Simulation summary

Task: estimate the r²SCAN result for an O atom (bonded to 1 Ga and 2 Zn; 3.18 Å from the defect) at an O vacancy holding one H (charge -1; as H on metal; the missing O was bonded to 1 Ga and 2 Zn; nearest metals Ga at 1.7 Å, Zn at 2.0 Å, Zn at 2.3 Å, Zn at 2.8 Å and Ga at 3.6 Å) in a-GaZnO (Ga:Zn = 1:1) (remark: not checked against measurements; a learned potential made the glass; it may ionize in a larger cell; metals trap two of the electrons; without the cell's charged background, about 0.2 eV higher per unit of positive charge; with the core hole its sign may differ).
Answer: initial-state chemical shift of the O 1s binding energy from its mean in the defect-free film -0.47 eV and initial-state oxygen 1s core-electron binding energy minus that of the same atom without the defect 0.48 eV

Task: estimate the r²SCAN result for an O atom (bonded to 1 Ga and 2 Zn; 2.39 Å from the defect) at interstitial H (charge -1; as a hydroxyl; nearest metals Ga at 2.5 Å, Zn at 2.6 Å, Ga at 2.7 Å, Zn at 2.7 Å and Zn at 2.7 Å) in a-GaZnO (Ga:Zn = 1:2) (remark: not checked against measurements; a learned potential made the glass; metals trap two of the electrons, and in HSE06 such forms are almost never as stable as charge +1; without the cell's charged background, about 0.2 eV higher per unit of positive charge; with the core hole its sign may differ).
Answer: initial-state chemical shift of the O 1s binding energy from its mean in the defect-free film -0.26 eV and initial-state oxygen 1s core-electron binding energy minus that of the same atom without the defect -0.05 eV

Task: estimate the r²SCAN result for an O atom (neighbours Ga at 1.75 Å (which has 4 O), Ga at 1.76 Å (4 O); 1.56 Å from the defect) at an O vacancy (charge +2; the missing O was bonded to 2 Ga; nearest metals Ga at 2.7 Å, Ga at 2.7 Å, Ga at 2.9 Å, Ga at 2.9 Å and Ga at 3.4 Å) in a-InGaO (In:Ga = 1:5) (remark: not checked against measurements; a learned potential made the glass; includes a lasting rearrangement of the glass; without the cell's charged background, about 0.2 eV higher per unit of positive charge; with the core hole its sign may differ).
Answer: initial-state chemical shift of the O 1s binding energy from its mean in the defect-free film -1.01 eV and initial-state oxygen 1s core-electron binding energy minus that of the same atom without the defect -1.35 eV

Task: estimate the r²SCAN result for an O atom (bonded to 4 Zn; 3.09 Å from the defect) at an O vacancy (charge 0; the missing O was bonded to 1 In and 3 Zn; nearest metals Zn at 1.6 Å, In at 1.6 Å, Zn at 2.2 Å, Zn at 2.8 Å and In at 3.3 Å) in a-InZnO (In:Zn = 1:2) (remark: not checked against measurements; a learned potential made the glass; it may ionize in a larger cell; with the core hole its sign may differ).
Answer: initial-state chemical shift of the O 1s binding energy from its mean in the defect-free film -0.01 eV and initial-state oxygen 1s core-electron binding energy minus that of the same atom without the defect -0.20 eV

Q: What does r²SCAN give for an O atom (bonded to 2 Ga and 1 Zn; 2.40 Å from the defect) at interstitial H (charge -1; as H on metal; nearest metals Ga at 1.6 Å, Ga at 2.5 Å, Zn at 2.6 Å, Ga at 2.9 Å and Ga at 3.1 Å) in a-GaZnO (Ga:Zn = 2:1) (remark: not checked against measurements; a learned potential made the glass; usually not the lowest form at this charge; without the cell's charged background, about 0.2 eV higher per unit of positive charge; with the core hole its sign may differ)?
A: The initial-state chemical shift of the O 1s binding energy from its mean in the defect-free film is -0.11 eV and the initial-state oxygen 1s core-electron binding energy minus that of the same atom without the defect is -0.21 eV.

Q: What does r²SCAN give for an O atom (bonded to 3 Ga; 3.24 Å from the defect) at interstitial H (charge -1; as H on metal; nearest metals Ga at 1.5 Å, Ga at 2.7 Å, Ga at 2.8 Å, Ga at 3.2 Å and Zn at 3.4 Å) in a-GaZnO (Ga:Zn = 5:1) (remark: not checked against measurements; a learned potential made the glass; usually not the lowest form at this charge; without the cell's charged background, about 0.2 eV higher per unit of positive charge; with the core hole its sign may differ)?
A: The initial-state chemical shift of the O 1s binding energy from its mean in the defect-free film is 0.09 eV and the initial-state oxygen 1s core-electron binding energy minus that of the same atom without the defect is 0.07 eV.

Task: estimate the r²SCAN result for an O atom (neighbours Zn at 1.94 Å (which has 4 O), Ga at 1.99 Å (5 O), Zn at 2.16 Å (5 O), In at 2.27 Å (6 O)) in amorphous multicomponent oxide with In, Ga and Zn cations in a mole ratio of 2:1:3 (defect-free, melt-quenched sample 6) (remark: not checked against measurements; a learned potential made the glass).
Answer: initial-state chemical shift of the O 1s binding energy from its mean in the defect-free film -0.60 eV

Q: What does r²SCAN give for an O atom (bonded to 3 In and 1 Zn; 3.72 Å from the defect) at an O vacancy (charge +2; the missing O was bonded to 3 In; nearest metals In at 2.1 Å, In at 2.5 Å, In at 2.8 Å, Zn at 3.0 Å and Zn at 3.3 Å) in amorphous In-Zn oxide (In:Zn = 2:1) (remark: not checked against measurements; a learned potential made the glass; includes a lasting rearrangement of the glass; without the cell's charged background, about 0.2 eV higher per unit of positive charge; with the core hole its sign may differ)?
A: The initial-state chemical shift of the O 1s binding energy from its mean in the defect-free film is -0.41 eV and the initial-state oxygen 1s core-electron binding energy minus that of the same atom without the defect is -0.13 eV.

Task: estimate the r²SCAN result for an O atom (bonded to 2 Ga and 1 Zn; 2.98 Å from the defect) at an O vacancy holding one H (charge -1; as H on metal; the missing O was bonded to 1 Ga and 3 Zn; nearest metals Zn at 1.5 Å, Ga at 1.7 Å, Zn at 2.0 Å, Zn at 2.3 Å and Ga at 3.5 Å) in amorphous In-Ga-Zn oxide (In:Ga:Zn = 1:3:6) (remark: not checked against measurements; a learned potential made the glass; metals trap two of the electrons, and in HSE06 such forms are almost never as stable as charge +1; without the cell's charged background, about 0.2 eV higher per unit of positive charge; with the core hole its sign may differ).
Answer: initial-state chemical shift of the O 1s binding energy from its mean in the defect-free film -0.23 eV and initial-state oxygen 1s core-electron binding energy minus that of the same atom without the defect -0.06 eV

Q: What does r²SCAN give for an O atom (of a hydroxyl; neighbours Zn at 2.04 Å (which has 4 O), Zn at 2.14 Å (5 O), In at 2.21 Å (6 O); H at 1.015 Å; 1.01 Å from the defect) at interstitial H (charge -1; as a hydroxyl; nearest metals Zn at 2.3 Å, Zn at 2.5 Å, Zn at 2.7 Å, In at 2.7 Å and In at 2.7 Å) in a-InZnO (In:Zn = 1:3) (remark: not checked against measurements; a learned potential made the glass; it may ionize in a larger cell; metals trap two of the electrons, and in HSE06 such forms are almost never as stable as charge +1; without the cell's charged background, about 0.2 eV higher per unit of positive charge; with the core hole its sign may differ)?
A: The initial-state chemical shift of the O 1s binding energy from its mean in the defect-free film is 0.33 eV and the initial-state oxygen 1s core-electron binding energy minus that of the same atom without the defect is 0.09 eV.

Q: What does r²SCAN give for an O atom (bonded to 3 In and 1 Ga; 3.49 Å from the defect) at an O vacancy with one H 3.0 Å away (charge -1; as H on metal; the missing O was bonded to 1 In, 1 Ga and 1 Zn; the metals nearest to the vacant site are Zn at 1.6 Å, In at 2.0 Å, Ga at 2.5 Å, Zn at 3.1 Å and Zn at 3.5 Å) in a-InGaZnO₄ cooled at a rate of 270 × 10¹² K/s (remark: not checked against measurements; a learned potential made the glass; it may ionize in a larger cell; metals trap two of the electrons, and in HSE06 such forms are almost never as stable as charge +1; includes a lasting rearrangement of the glass; without the cell's charged background, about 0.2 eV higher per unit of positive charge; with the core hole its sign may differ)?
A: The initial-state chemical shift of the O 1s binding energy from its mean in the defect-free film is 0.04 eV and the initial-state oxygen 1s core-electron binding energy minus that of the same atom without the defect is 0.13 eV.

Q: What does r²SCAN give for an O atom (bonded to 2 In and 1 Ga; 3.26 Å from the defect) at an O vacancy holding one H (charge +1; as H on metal; the missing O was bonded to 3 In and 1 Ga; nearest metals In at 2.3 Å, In at 2.4 Å, Ga at 2.4 Å, In at 2.5 Å and Ga at 2.8 Å) in amorphous multicomponent oxide with In, Ga and Zn cations in a mole ratio of 2:3:1 (remark: not checked against measurements; a learned potential made the glass; without the cell's charged background, about 0.2 eV higher per unit of positive charge; with the core hole its sign may differ)?
A: The initial-state chemical shift of the O 1s binding energy from its mean in the defect-free film is -0.22 eV and the initial-state oxygen 1s core-electron binding energy minus that of the same atom without the defect is -0.08 eV.

Q: What does r²SCAN give for an O atom (bonded to 1 In and 2 Ga; 3.25 Å from the defect) at an O vacancy (charge 0; the missing O was bonded to 3 In; nearest metals In at 1.7 Å, In at 2.0 Å, In at 2.3 Å, Ga at 3.0 Å and Ga at 3.5 Å) in amorphous multicomponent oxide with In, Ga and Zn cations in a mole ratio of 3:2:1 (remark: not checked against measurements; a learned potential made the glass; with the core hole its sign may differ)?
A: The initial-state chemical shift of the O 1s binding energy from its mean in the defect-free film is 0.05 eV and the initial-state oxygen 1s core-electron binding energy minus that of the same atom without the defect is 0.09 eV.

Task: estimate the r²SCAN result for an O atom (bonded to 3 In and 1 Ga; to 2 In and 1 Ga without the defect; 1.52 Å from the defect) at an O vacancy (charge +2; the missing O was bonded to 3 In and 1 Ga; nearest metals Ga at 1.8 Å, In at 2.1 Å, In at 2.1 Å, In at 2.6 Å and Ga at 3.8 Å) in a-InGaO (In:Ga = 2:1) (remark: not checked against measurements; a learned potential made the glass; includes a lasting rearrangement of the glass; without the cell's charged background, about 0.2 eV higher per unit of positive charge; with the core hole its sign may differ).
Answer: initial-state chemical shift of the O 1s binding energy from its mean in the defect-free film 0.03 eV and initial-state oxygen 1s core-electron binding energy minus that of the same atom without the defect 0.24 eV

Task: estimate the r²SCAN result for an O atom (bonded to 2 In and 1 Zn; 3.51 Å from the defect) at interstitial H (charge +1; as a hydroxyl; nearest metals Zn at 2.5 Å, Ga at 2.5 Å, Zn at 2.5 Å, In at 2.7 Å and In at 2.7 Å) in amorphous In-Ga-Zn oxide (In:Ga:Zn = 2:1:2) (remark: not checked against measurements; a learned potential made the glass; includes a lasting rearrangement of the glass; without the cell's charged background, about 0.2 eV higher per unit of positive charge; with the core hole its sign may differ).
Answer: initial-state chemical shift of the O 1s binding energy from its mean in the defect-free film 0.07 eV and initial-state oxygen 1s core-electron binding energy minus that of the same atom without the defect -0.21 eV

Q: What does r²SCAN give for an O atom (bonded to 3 In and 1 Ga; 3.24 Å from the defect) at interstitial H (charge -1; as a hydroxyl; nearest metals In at 2.5 Å, In at 2.5 Å, Ga at 2.5 Å, Ga at 2.6 Å and In at 2.6 Å) in a-InGaO (In:Ga = 1:2) (remark: not checked against measurements; a learned potential made the glass; metals trap two of the electrons, and in HSE06 such forms are almost never as stable as charge +1; without the cell's charged background, about 0.2 eV higher per unit of positive charge; with the core hole its sign may differ)?
A: The initial-state chemical shift of the O 1s binding energy from its mean in the defect-free film is 0.01 eV and the initial-state oxygen 1s core-electron binding energy minus that of the same atom without the defect is -0.57 eV.

Task: estimate the r²SCAN result for an O atom (bonded to 1 Ga and 2 Zn; to 1 Ga and 3 Zn without the defect; 3.13 Å from the defect) at interstitial H (charge -1; as H on metal; nearest metals In at 1.8 Å, In at 1.9 Å, Zn at 2.8 Å, Ga at 2.9 Å and Zn at 3.2 Å) in amorphous multicomponent oxide with In, Ga and Zn cations in a mole ratio of 5:1:3 (remark: not checked against measurements; a learned potential made the glass; usually not the lowest form at this charge; without the cell's charged background, about 0.2 eV higher per unit of positive charge; with the core hole its sign may differ).
Answer: initial-state chemical shift of the O 1s binding energy from its mean in the defect-free film 0.14 eV and initial-state oxygen 1s core-electron binding energy minus that of the same atom without the defect -0.20 eV

Q: What does r²SCAN give for an O atom (bonded to 2 In and 1 Ga; 2.65 Å from the defect) at an O vacancy holding two H (charge +2; as one H on metal and a hydroxyl; the missing O was bonded to 3 Ga; nearest metals Ga at 1.5 Å, Zn at 2.9 Å, Ga at 3.0 Å, Ga at 3.0 Å and Ga at 3.0 Å) in amorphous multicomponent oxide with In, Ga and Zn cations in a mole ratio of 1:4:1 (remark: not checked against measurements; a learned potential made the glass; includes a lasting rearrangement of the glass; without the cell's charged background, about 0.2 eV higher per unit of positive charge; with the core hole its sign may differ)?
A: The initial-state chemical shift of the O 1s binding energy from its mean in the defect-free film is 0.00 eV and the initial-state oxygen 1s core-electron binding energy minus that of the same atom without the defect is 0.30 eV.

Q: What does r²SCAN give for an O atom (of a hydroxyl; neighbours Zn at 2.00 Å (which has 5 O), In at 2.26 Å (4 O); H at 0.965 Å; 0.97 Å from the defect) at interstitial H (charge -1; as a hydroxyl; nearest metals Ga at 2.4 Å, Zn at 2.4 Å, In at 2.7 Å, Ga at 3.0 Å and Ga at 3.0 Å) in amorphous multicomponent oxide with In, Ga and Zn cations in a mole ratio of 1:3:2 (remark: not checked against measurements; a learned potential made the glass; metals trap two of the electrons, and in HSE06 such forms are almost never as stable as charge +1; without the cell's charged background, about 0.2 eV higher per unit of positive charge; with the core hole its sign may differ)?
A: The initial-state chemical shift of the O 1s binding energy from its mean in the defect-free film is 0.24 eV and the initial-state oxygen 1s core-electron binding energy minus that of the same atom without the defect is 0.70 eV.

Q: What does r²SCAN give for an O atom (bonded to 3 In and 1 Zn; 3.48 Å from the defect) at interstitial H (charge -1; as a hydroxyl; nearest metals In at 2.5 Å, In at 2.5 Å, In at 2.7 Å, Zn at 2.8 Å and In at 2.9 Å) in a-InZnO (In:Zn = 1:1) (remark: not checked against measurements; a learned potential made the glass; it may ionize in a larger cell; metals trap two of the electrons, and in HSE06 such forms are almost never as stable as charge +1; without the cell's charged background, about 0.2 eV higher per unit of positive charge; with the core hole its sign may differ)?
A: The initial-state chemical shift of the O 1s binding energy from its mean in the defect-free film is 0.03 eV and the initial-state oxygen 1s core-electron binding energy minus that of the same atom without the defect is 0.12 eV.

Task: estimate the r²SCAN result for an O atom (bonded to 2 In and 1 Ga; 3.52 Å from the defect) at interstitial H (charge +1; as a hydroxyl; nearest metals Zn at 2.3 Å, Ga at 2.5 Å, In at 2.6 Å, In at 3.4 Å and In at 3.4 Å) in amorphous multicomponent oxide with In, Ga and Zn cations in a mole ratio of 4:1:1 (remark: not checked against measurements; a learned potential made the glass; includes a lasting rearrangement of the glass; without the cell's charged background, about 0.2 eV higher per unit of positive charge; with the core hole its sign may differ).
Answer: initial-state chemical shift of the O 1s binding energy from its mean in the defect-free film -0.36 eV and initial-state oxygen 1s core-electron binding energy minus that of the same atom without the defect -0.26 eV

Q: What does r²SCAN give for an O atom (bonded to 1 In, 1 Ga and 1 Zn; 3.87 Å from the defect) at interstitial H (charge +1; as a hydroxyl; nearest metals Zn at 2.5 Å, In at 2.5 Å, Ga at 2.7 Å, In at 2.7 Å and In at 2.9 Å) in amorphous multicomponent oxide with In, Ga and Zn cations in a mole ratio of 2:1:1 (remark: not checked against measurements; a learned potential made the glass; includes a lasting rearrangement of the glass; without the cell's charged background, about 0.2 eV higher per unit of positive charge; with the core hole its sign may differ)?
A: The initial-state chemical shift of the O 1s binding energy from its mean in the defect-free film is -0.46 eV and the initial-state oxygen 1s core-electron binding energy minus that of the same atom without the defect is 0.04 eV.

Q: What does r²SCAN give for an O atom (bonded to 4 Zn; 3.22 Å from the defect) at an O vacancy holding one H (charge +1; as H on metal; the missing O was bonded to 1 Ga and 3 Zn; nearest metals Ga at 1.8 Å, Zn at 2.0 Å, Zn at 2.5 Å, Zn at 2.7 Å and Ga at 3.2 Å) in amorphous Ga-Zn oxide (Ga:Zn = 1:5) (remark: not checked against measurements; a learned potential made the glass; without the cell's charged background, about 0.2 eV higher per unit of positive charge; with the core hole its sign may differ)?
A: The initial-state chemical shift of the O 1s binding energy from its mean in the defect-free film is 0.00 eV and the initial-state oxygen 1s core-electron binding energy minus that of the same atom without the defect is 0.07 eV.

Q: What does r²SCAN give for an O atom (bonded to 2 In and 2 Zn; 3.06 Å from the defect) at interstitial H (charge +1; as a hydroxyl; nearest metals Zn at 2.3 Å, Zn at 2.4 Å, In at 2.5 Å, In at 2.7 Å and Zn at 2.9 Å) in a-InZnO (In:Zn = 1:5) (remark: not checked against measurements; a learned potential made the glass; without the cell's charged background, about 0.2 eV higher per unit of positive charge; with the core hole its sign may differ)?
A: The initial-state chemical shift of the O 1s binding energy from its mean in the defect-free film is 0.14 eV and the initial-state oxygen 1s core-electron binding energy minus that of the same atom without the defect is -0.02 eV.

Task: estimate the r²SCAN result for an O atom (bonded to 2 In and 2 Zn; 2.51 Å from the defect) at an O vacancy with one H 2.9 Å away (charge -1; as H on metal; the missing O was bonded to 2 In, 1 Ga and 1 Zn; the metals nearest to the vacant site are In at 1.4 Å, Ga at 1.7 Å, In at 2.5 Å, Zn at 2.5 Å and In at 3.6 Å) in amorphous multicomponent oxide with In, Ga and Zn cations in a mole ratio of 3:1:1 (remark: not checked against measurements; a learned potential made the glass; metals trap two of the electrons, and in HSE06 such forms are almost never as stable as charge +1; without the cell's charged background, about 0.2 eV higher per unit of positive charge; with the core hole its sign may differ).
Answer: initial-state chemical shift of the O 1s binding energy from its mean in the defect-free film -0.07 eV and initial-state oxygen 1s core-electron binding energy minus that of the same atom without the defect -0.07 eV

Q: What does r²SCAN give for an O atom (bonded to 2 In and 1 Ga; 2.44 Å from the defect) at interstitial H (charge +1; as a hydroxyl; nearest metals In at 2.5 Å, In at 2.6 Å, In at 2.7 Å, Ga at 2.8 Å and Ga at 2.8 Å) in a-InGaO (In:Ga = 1:1) (remark: not checked against measurements; a learned potential made the glass; includes a lasting rearrangement of the glass; without the cell's charged background, about 0.2 eV higher per unit of positive charge; with the core hole its sign may differ)?
A: The initial-state chemical shift of the O 1s binding energy from its mean in the defect-free film is 0.40 eV and the initial-state oxygen 1s core-electron binding energy minus that of the same atom without the defect is 0.19 eV.

Q: What does r²SCAN give for an O atom (bonded to 2 In and 1 Ga; 3.12 Å from the defect) at an O vacancy holding two H (charge +2; as one H on metal and a hydroxyl; the missing O was bonded to 3 In and 1 Ga; nearest metals Ga at 1.8 Å, In at 2.2 Å, In at 2.5 Å, In at 2.8 Å and In at 3.6 Å) in amorphous multicomponent oxide with In, Ga and Zn cations in a mole ratio of 10:1:1 (remark: not checked against measurements; a learned potential made the glass; includes a lasting rearrangement of the glass; without the cell's charged background, about 0.2 eV higher per unit of positive charge; with the core hole its sign may differ)?
A: The initial-state chemical shift of the O 1s binding energy from its mean in the defect-free film is -0.20 eV and the initial-state oxygen 1s core-electron binding energy minus that of the same atom without the defect is -0.03 eV.

Q: What does r²SCAN give for an O atom (bonded to 2 In and 1 Ga; 2.92 Å from the defect) at an O vacancy with one H 3.6 Å away (charge -1; as H on metal; the missing O was bonded to 3 In and 1 Ga; the metals nearest to the vacant site are Ga at 1.3 Å, In at 1.7 Å, In at 2.6 Å, In at 2.6 Å and In at 3.7 Å) in amorphous In-Ga oxide (In:Ga = 3:1) (remark: not checked against measurements; a learned potential made the glass; metals trap two of the electrons, and in HSE06 such forms are almost never as stable as charge +1; without the cell's charged background, about 0.2 eV higher per unit of positive charge; with the core hole its sign may differ)?
A: The initial-state chemical shift of the O 1s binding energy from its mean in the defect-free film is 0.28 eV and the initial-state oxygen 1s core-electron binding energy minus that of the same atom without the defect is -0.04 eV.

Q: What does r²SCAN give for an O atom (of a hydroxyl; neighbours In at 2.17 Å (which has 6 O), In at 2.21 Å (5 O), In at 2.38 Å (6 O); H at 0.971 Å; 0.97 Å from the defect) at interstitial H (charge +1; as a hydroxyl; nearest metals In at 2.7 Å, In at 2.7 Å, In at 2.7 Å, In at 3.2 Å and In at 3.8 Å) in a-In₂O₃ (remark: not checked against measurements; a learned potential made the glass; the structure isn't a minimum in HSE06; without the cell's charged background, about 0.2 eV higher per unit of positive charge; with the core hole its sign may differ)?
A: The initial-state chemical shift of the O 1s binding energy from its mean in the defect-free film is 1.17 eV and the initial-state oxygen 1s core-electron binding energy minus that of the same atom without the defect is 1.88 eV.